1. monoclinic CdSr2Br6 in P2_1/c: r²SCAN+rVV10 G 11 GPa, modulus of elasticity 30 GPa
2. Ti3SnN2 in P63/mmc: r2SCAN meta-GGA G 101 GPa, modulus of elasticity 257 GPa
3. trigonal Al4Ti8C3O in P-3m1: r2SCAN meta-GGA G 119 GPa, modulus of elasticity 282 GPa
4. tetragonal Cu2TlSe2 in I4/mmm: r²SCAN+rVV10 G 20 GPa, modulus of elasticity 53 GPa
5. rhombohedral Pd3Ge4 in R-3m: r2SCAN meta-GGA G 30 GPa, modulus of elasticity 84 GPa
6. orthorhombic Nb2CaO4 in Pbcn: r2SCAN meta-GGA G 74 GPa, modulus of elasticity 192 GPa
7. orthorhombic Al5Cu2Ac in Immm: r2SCAN meta-GGA G 65 GPa, modulus of elasticity 158 GPa
8. tetragonal Bi3La4Te in I4/mmm: r2SCAN meta-GGA G 30 GPa, modulus of elasticity 76 GPa
9. tetragonal Pd5HfGe in P4/mmm: r2SCAN meta-GGA G 68 GPa, modulus of elasticity 180 GPa
10. monoclinic Ni5Ge3 in C2/c: r2SCAN meta-GGA G 65 GPa, modulus of elasticity 173 GPa
11. Ti7NbN8 in Fm-3m: r²SCAN+rVV10 G 200 GPa, modulus of elasticity 492 GPa
12. orthorhombic Al3Zn3Ti2 in Pmmm: r2SCAN meta-GGA G 86 GPa, modulus of elasticity 208 GPa
13. Ta4CoAs in I422: r²SCAN+rVV10 G 131 GPa, modulus of elasticity 333 GPa
14. trigonal In4HfC4 in P-3m1: r2SCAN meta-GGA G 68 GPa, modulus of elasticity 171 GPa
15. Cu3AlS4 in I-42m: r2SCAN meta-GGA G 24 GPa, modulus of elasticity 66 GPa
16. monoclinic NbCuO3 in C2/m: r²SCAN+U G 25 GPa, modulus of elasticity 65 GPa
17. rhombohedral AuPd3Ca2 in R-3m: r2SCAN meta-GGA G 41 GPa, modulus of elasticity 109 GPa
18. Ti6Ga2O in Fm-3m: r2SCAN meta-GGA G 60 GPa, modulus of elasticity 159 GPa
19. rhombohedral Ti5C4N in R-3m: r2SCAN meta-GGA G 206 GPa, modulus of elasticity 492 GPa
20. InSn2S4 in Cmmm: r²SCAN+rVV10 G 28 GPa, modulus of elasticity 73 GPa
21. monoclinic NiTi2O10P2 in P2_1/c: r²SCAN+U G 64 GPa, modulus of elasticity 163 GPa
22. Sc4S3 in R-3m: r2SCAN meta-GGA G 51 GPa, modulus of elasticity 129 GPa
23. monoclinic BaTe4O9 in C2/c: r2SCAN meta-GGA G 19 GPa, modulus of elasticity 47 GPa
24. orthorhombic HfCuKS3 in Cmcm: r2SCAN meta-GGA G 29 GPa, modulus of elasticity 72 GPa